Calculated properties

a V_O–S pair near the monoclinic HfO₂(001)/amorphous SiO₂ heterointerface (0.7 Å from interface 1 in m-HfO₂) was studied in HSE (remark: one site in one model), where its net magnetic moment (spin only) in charge state +1 equals 1 μB, its d(S–Hf), shortest bond of the S atom, q = +1 equals 2.459 angstrom, its partial charge of the sulfur atom from intrinsic atomic orbitals, charge state +1 equals -0.21 e and its largest local magnetic moment by Hirshfeld analysis, on S, charge state +1 equals 0.65 μB.
Within HSE, O vacancy in the vicinity of the a-HfO₂/a-La₂O₃ interface (layer: amorphous HfO₂, distance from interface 1: 4.3 Å, bonded atoms: 3 Hf) (remark: one site in one model) is found to have a net magnetic moment (spin only) in charge state +2 of 0.00 μB and a shortest Hf-Hf distance across the vacancy in charge state +2 of 3.66 angstrom.